Simulation summary

crystal	space group	functional	remark	formation energy [eV atom⁻¹]
Ta3Te2Se	P-6m2	WC	doubtful: it includes the strain energy of another functional's geometry	-0.01
Pt₇CoGeSn₃	Pm	DFT (PBE)	-	-0.27
GaAlN2	P4/mmm	PW91	-	-0.59
TaMo₅N₆	P-6m2	DFT (PBE)	-	-0.44
In3B2P2As3	R3m	rSCAN	doubtful: it includes the strain energy of another functional's geometry	0.03
D019 Ti3Ga	P63/mmc	r2SCAN meta-GGA	-	-0.36
HfSiC₂	P6₃mc	DFT (PBEsol)	doubtful: it includes the strain energy of another functional's geometry	-0.02
Ta₂MoVC₄	R-3m	DFT (PBEsol)	-	-0.43
Ga8Te4Se3S	P3m1	r2SCAN+D3(BJ)	-	-0.52
Ta₃VS₈	P3m1	PBE+D3(BJ)	-	-1.13
Ag₃Al	Fm-3m	SevenNet-l3i5 (machine-learned potential)	-	-0.04
ordered MgS₀.₅Se₀.₅	Cm	PET-OMAD-S (machine-learned potential)	-	-1.32